{"compound": "Co3 Ga1 Ge2 Zr3(10-11) surface", "space_group": "P-62m", "method": "r2SCAN", "γ_surf [J/m²]": 2.09}
{"compound": "vanadium nitride", "space_group": "R-3m", "method": "r2SCAN", "rigidity modulus [GPa]": 258.6, "Young's modulus E [GPa]": 619, "measured": "VN (NaCl type, Fm-3m): shear modulus = 142 GPa, Young's modulus = 357 GPa"}
{"compound": "Fe4 Ni2 Pt1", "space_group": "P4/mmm", "method": "r2SCAN", "max. atomic moment [Bohr magnetons]": 3.18, "saturation magnetization [T]": 1.85, "absolute value of the spin polarization at EF [%]": 54, "energy by which FM order is favored over the best competing order [meV per magnetic atom]": 20}
{"compound": "Co3Pd5", "space_group": "P4/mmm", "system": "double counting: fixed, kelvin: 600", "method": "PBEsol+DMFT at 600 K with a fixed double counting", "smaller of the magnetic-ion shares of the valence and conduction band edge states in DMFT, taken as 0 when no gap exists or a wide band sets it [%]": 0.00, "site-averaged persistent magnetic moment μ_Co in DMFT [Bohr magnetons]": 1.90}